First-principles data

Calculations on Ba2PbSrO4 (Cmmm) with DFT (PBEsol) yield a formation energy per atom of -2.2 eV per atom. With PET-OMAD-S (machine-learned potential), we obtain for TaRuAu (I4mm) a formation energy per atom of -0.2 eV per atom. With HSE06 hybrid DFT, we obtain for Rb2CdSbH (P2_1/m) a formation energy per atom of -0.4 eV per atom. With MACE-MPA-0 (machine-learned potential), we obtain for SrNiCu2 (R-3m) a formation energy per atom of -0.1 eV per atom. With r2SCAN+SOC, we obtain for MgPb2S3 (P-3m1) (remark: doubtful: it includes the strain energy of another functional's geometry) a formation energy per atom of -0.9 eV per atom. Calculations on Ca3Ag2 (P4/mbm) with HSE06 hybrid DFT (remark: doubtful: it includes the strain energy of another functional's geometry) yield a formation energy per atom of -0.2 eV per atom. Calculations on SrCa5Pt3Li3 (Cm) with r2SCAN-L (remark: doubtful: it includes the strain energy of another functional's geometry) yield a formation energy per atom of -0.5 eV per atom. Calculations on Co12HfTiSi8 (P-6m2) with DFT (PBEsol) yield a formation energy per atom of -0.7 eV per atom. With HSE06 hybrid DFT, we obtain for MnAu2Sn6 (Immm) (remark: doubtful: it includes the strain energy of another functional's geometry) a formation energy per atom of 0.0 eV per atom. With mBEEF, we obtain for Sc5CuSe2S6 (R3m) (remark: doubtful: it includes the strain energy of another functional's geometry) a formation energy per atom of -1.8 eV per atom. Calculations on Ni10Au2In3Co (Pmmm) with r2SCAN meta-GGA yield a formation energy per atom of 0.0 eV per atom. With PBEsol+D3(BJ), we obtain for gold(III) phosphate (AuPO4) (C2/c) (remark: doubtful: it includes the strain energy of another functional's geometry) a formation energy per atom of -1.2 eV per atom. Calculations on Zr4SeS (C2/m) with HSE06 hybrid DFT (remark: doubtful: it includes the strain energy of another functional's geometry) yield a formation energy per atom of -1.1 eV per atom. With r2SCAN meta-GGA, we obtain for GaAlAsSb (Cm) a formation energy per atom of 0.0 eV per atom. Calculations on Fe2Sb2SeS (P-1) with DFT (PBEsol) yield a formation energy per atom of -0.4 eV per atom. With MACE-MPA-0 (machine-learned potential), we obtain for La3Ni3Ge2 (Cmcm) a formation energy per atom of -0.6 eV per atom.